Task: estimate the revTPSS result for the P(Se) defect (6-fold site) in Bi3Se4 in R-3m, No. 166 (with 25% phosphorus).
Answer: density of states N(E) averaged over approximately E_F ± 0.4 eV 0.031 states/eV per atom

Task: estimate the DFT (PBEsol) result for the Ga(Ge) defect in GeSi14C in P3m1, No. 156 (1/4 substitution).
Answer: density of states N(E) averaged over approximately E_F ± 0.4 eV 0.096 states/eV per atom

Q: What does DFT (PBEsol) give for the Al(Si) defect (next to 1 Mo, 5 Pt and 2 Si) in MoPt2Si3 in Pmc21, No. 26 (1/12 substitution)?
A: The density of states N(E) averaged over approximately E_F ± 0.4 eV is 0.200 states/eV per atom.

Q: What does r2SCAN+rVV10 give for the O(S) defect in TaPbS2 in P63/mmc, No. 194 (with 25% oxygen)?
A: The density of states N(E) averaged over approximately E_F ± 0.4 eV is 0.302 states/eV per atom.

Task: estimate the optB88-vdW result for PtPdGeSi in Pmc21, No. 26.
Answer: density of states N(E) averaged over approximately E_F ± 0.4 eV 0.280 states/eV per atom

Task: estimate the r2SCAN+D3(BJ) result for the Ta(Nb) defect (site 1 of 2) in ordered NbW0.5Mo0.5S4 in Pmm2, No. 25 (1/8 substitution).
Answer: density of states N(E) averaged over approximately E_F ± 0.4 eV 0.394 states/eV per atom

Task: estimate the DFT-LDA result for TaWN2 in Pmm2, No. 25 (+1% biaxial epitaxial strain on (010), i.e. {11-20} referred to the hexagonal parent cell).
Answer: density of states N(E) averaged over approximately E_F ± 0.4 eV 0.403 states/eV per atom

Task: estimate the DFT (PBE) result for Pd4Al3Ge in R3, No. 146 (remark: doubtful).
Answer: density of states N(E) averaged over approximately E_F ± 0.4 eV 0.222 states/eV per atom